| Formula | Space group | Case | Method | Result |
|---|---|---|---|---|
| AlN (aluminium nitride) | No. 55 | wavelength: 193, thickness: 2000, diameter: 80, bias: 5, gap: HSE06, bands: semilocal | a photodiode's simulation (drift-diffusion, with HSE06's gap and AMSET on r2SCAN's bands) | quantum efficiency at 193 nm 100 % |
| AlGa3O6 | No. 148 | wavelength: 193, thickness: 1200, diameter: 40, bias: 3, gap: HSE06, bands: semilocal | a photodiode's simulation (drift-diffusion, with HSE06's gap and AMSET on r2SCAN's bands) | quantum efficiency at 193 nm 100 % |
| IrO6Y3 | No. 148 | - | a photodiode's simulation (drift-diffusion, with HSE06's gap and AMSET on r2SCAN's bands) | quantum efficiency at 193 nm 100 % |
| O4SnZr | No. 13 | wavelength: 193, thickness: 1200, diameter: 40, bias: 3, gap: HSE06, bands: semilocal | a photodiode's simulation (drift-diffusion, with HSE06's gap and AMSET on r2SCAN's bands) | quantum efficiency at 193 nm 100 %; saturation current density 1343.8 A/cm² |
| hexagonal barium aluminum oxide | No. 173 | wavelength: 193, thickness: 2000, diameter: 50, bias: 3, gap: HSE06, bands: semilocal | a photodiode's simulation (drift-diffusion, with HSE06's gap and AMSET on r2SCAN's bands) | quantum efficiency at 193 nm 27 % |